## YVO4 (space group Cmcm), Hf substituting for Y, 1 in 6
r²SCAN results
net spin magnetic moment per cell: 0.996 μB
maximum local spin moment: 0.210 μB

## orthorhombic ScTaCo2Bi2 (space group Pmn21), (010) slab, 8.6 Å film
SevenNet-0 (machine-learned potential) results
E_surf: 1.11 J/m^2

## BeSe (space group P4/nmm), neutral Be vacancy, 64-atom cell
M06-SX results
calculated largest energy gap near the Fermi level: 2.947 eV
maximum local spin moment: 0.215 μB
expt.: undoped BeSe (F-43m): band gap 4.2 eV

## rhombohedral CsYIn2Cl6 (space group R3), zinc dopant on an indium site (site 2 of 2), 1 in 6
GGA-PBEsol results
average distance from the dopant site to its 6 nearest neighbors: 2.993 angstrom
relative change in volume per atom: -4.833 %